DFT results

| Formula | Case | Method | Remark | C_Q(⁷¹Ga) [MHz] |
|---|---|---|---|---|
| amorphous InGaZnO4 (cooled at 3 K/ps) | Ga atom (bonded to 4 O; 2.57 Å from the defect) at interstitial H (charge +1; as a hydroxyl; nearest metals Ga at 2.5 Å, Ga at 2.6 Å, In at 2.6 Å, In at 2.7 Å and In at 2.7 Å) | HSE06 on r2SCAN geometries | such values missed their lab check; a learned potential made the glass | 11.2 |